compound & space group & system & functional & result \\
\hline
AuBaGa2Zn & I-4m2 & - & r2SCAN meta-GGA & formation energy -0.48 eV/atom \\
C4H14Cl4N2Sn & P2_1/c & - & r2SCAN+rVV10 shifted to the HSE06 gap & optical absorption edge at 1 μm⁻¹ (direct transitions only) 5.12 eV; calculated offset of the absorption onset above the band gap 0.07 eV; optical absorption edge at 10 μm⁻¹ (direct transitions only) 5.49 eV; direct absorption coefficient at 589 nm 0.00 per μm; ideal solar conversion efficiency of a 0.5 micron thick PV cell without phonon-assisted absorption 0.0 % \\
HgNO2 & P2_1/c & - & r2SCAN+rVV10 shifted to the HSE06 gap & optical absorption edge at 1 μm⁻¹ (direct transitions only) 3.44 eV; calculated offset of the absorption onset above the band gap 0.24 eV; optical absorption edge at 10 μm⁻¹ (direct transitions only) 3.61 eV; direct absorption coefficient at 589 nm 0.00 per μm; ideal solar conversion efficiency of a 0.5 micron thick PV cell without phonon-assisted absorption 1.6 % \\
K3Dy3US8 & R-3m & - & r2SCAN+rVV10 & atomic volume 27.2 Å3/atom \\
AgGa2Sn & C2/c & - & r2SCAN meta-GGA & mean net atomic charge of Ag from Bader analysis -0.29 e; mean net atomic charge of Ga from Bader analysis 0.05 e; mean net atomic charge of Sn from Bader analysis 0.18 e \\
Rb3PaSn2Te6 & C2/m & - & r2SCAN+rVV10 & mean Rb Bader volume 30.3 Å^3; mean Pa Bader volume 22.7 Å^3; mean Sn Bader volume 26.3 Å^3; mean Te Bader volume 48.3 Å^3 \\
Ag2Cl9PbRb3 & P-3m1 & - & r2SCAN+rVV10 & plasma frequency ωp 1.83 eV; root-mean-square Fermi velocity 3.31 ×10⁵ m/s; ρλ 50.6 ×10⁻¹⁶ Ω m²; ωp,min 1.59 eV; plasma frequency along the direction where it is highest 1.94 eV; ρλ product along the best axis 46.2 ×10⁻¹⁶ Ω m² \\
Cr2Rb3ScSe6 & C2/m & - & r2SCAN+rVV10 & effective density of states for holes at T = 300 K 4.4e+19 cm⁻³; energy separation to the next valence band of the same spin 0.00 eV; magnitude of the VBM offset between spin channels 0.10 eV \\
AlOCl & Pca21 & - & HSE06 hybrid DFT & calculated band gap 5.62 eV \\
Ru5Si2TaZr2 & P4/mbm & - & r2SCAN meta-GGA & unscreened intraband plasma energy 2.60 eV; minimum unscreened ħω_p over polarizations 0.68 eV; first (lowest) plasmon energy 21.04 eV; solar absorptance αs (opaque) 48 %; daylight transmittance of a 10 nm film 16 %; hyperbolic bandwidth 0.21 eV \\
C6H5NO7PbS & P-1 & - & r2SCAN+rVV10 & elastic tensor component C24 3.4 GPa; elastic tensor component C25 -0.9 GPa; elastic tensor component C26 1.8 GPa; elastic tensor component C34 3.8 GPa; elastic tensor component C35 9.4 GPa; elastic tensor component C36 -0.9 GPa \\
Rb3Ac2PaTe6 & C2/m & - & r2SCAN+rVV10 & Pa 5f orbital occupancy per atom 2.1; Pa 5f-band center vs. EF (occupied states) -0.57 eV; Te 5s orbital occupancy per atom 1.7; Te 5s-band center vs. EF (occupied states) -11.62 eV; Te 5p orbital occupancy per atom 4.7; Te 5p-band center vs. EF (occupied states) -3.29 eV \\
Co2NiZr5 & I4/mcm & - & r2SCAN meta-GGA & largest spin magnetic moment in an atom-centered sphere 0.30 μ_B \\
AsF5N2 & P1 & - & r2SCAN with spin–orbit coupling & spin-splitting energy ΔE (VB) 10 meV; CB spin splitting 0.00 meV \\
SrSO3 & Pnma & - & HSE06 hybrid DFT & calculated direct band gap 6.26 eV; calculated Eg (with SOC) 6.25 eV \\
Ca6SnZn5 & Immm & recoil-free γ-ray resonance absorption by tin-119 & r2SCAN meta-GGA & Sn isomer shift relative to CaSnO3 or SnO2 2.03 mm/s; electric quadrupole splitting at the tin nucleus 0.46 mm/s; EFG tensor eigenvalue Vzz for Sn -5.53 ×10²¹ V/m²; Sn-site field-gradient asymmetry parameter 0.12 \\